DFT results

Formula & Space group & System & Theory & Remark & Substitution energy [eV] \\
\hline
NbMnFeAl & F-43m & Mo substituting for Nb, 1 in 8 & r²SCAN+rVV10 & doubtful & 0.58 \\
SrZnBiF & P4/nmm & Si$_{Bi}$, site fraction 1/8 & r²SCAN & - & 0.41 \\
Au5InSn6 & P-3m1 & Sb substituting for Sn (site 3 of 3), 1 in 18 & PET-OMat-S (machine-learned potential) & - & 0.24 \\
L12 Fe$_{3}$Ge & - & Cd$_{Fe}$, site fraction 1/24 & PET-OMat-S (machine-learned potential) & - & 1.96 \\
Ti6NbMoC4 & R3m & Hf substituting for Ti (site 1 of 2), 1 in 12 & HSE & - & 0.23 \\
MgInCl3 & Pm-3m & Se substituting for Cl, 1 in 24 & HSE & doubtful: it includes the strain energy of another functional's geometry & 2.98 \\
α′-Ag3In & Pm-3m & Cu substituting for In, 1 in 8 & DFT-LDA & doubtful: it includes the strain energy of another functional's geometry & 0.50 \\
C54-TiSi$_{2}$ & - & Lu$_{Ti}$, site fraction 1/12 & GGA-PBEsol & - & 1.46 \\